With DFT (r2SCAN), we obtain for Ti5Ge3 (P63/mcm) a minimum site-exchange energy of two unlike atoms of 4.16 eV.
Calculations on Mn2Co3Al (P-3m1) (elements: metals) with DFT (r2SCAN) yield a minimum site-exchange energy of two unlike atoms of 0.05 eV.
Calculations on Pr2Pd2Cd (P4/mbm) with DFT (r2SCAN) yield a minimum site-exchange energy of two unlike atoms of 1.30 eV.
With DFT (r2SCAN), we obtain for SmGaTe2 (P21/m) a minimum site-exchange energy of two unlike atoms of 0.69 eV.
With DFT (r2SCAN), we obtain for ZrMnSi2 (Immm) a minimum site-exchange energy of two unlike atoms of 2.13 eV.
With r2SCAN+rVV10, we obtain for Ba4Bi3 (I-43d) a minimum site-exchange energy of two unlike atoms of 1.17 eV.
With DFT (r2SCAN), we obtain for chalcopyrite CuGaSe2 a minimum site-exchange energy of two unlike atoms of 1.01 eV.
Calculations on Li2CdSi (P63/mmc) with DFT (r2SCAN) yield a minimum site-exchange energy of two unlike atoms of 0.57 eV.
Calculations on CuZn3InS5 (C2221) (elements: metals) with r2SCAN+rVV10 yield a minimum site-exchange energy of two unlike atoms of 0.29 eV.
With DFT (r2SCAN), we obtain for Mn3ZnC (Pm-3m) a minimum site-exchange energy of two unlike atoms of 1.30 eV.
Calculations on Ag2GaAlO4 (P2/m) (elements: metals) with DFT (r2SCAN) yield a minimum site-exchange energy of two unlike atoms of -0.04 eV.
With DFT (r2SCAN), we obtain for Ba2InSbTe5 (Pnma) a minimum site-exchange energy of two unlike atoms of 0.92 eV.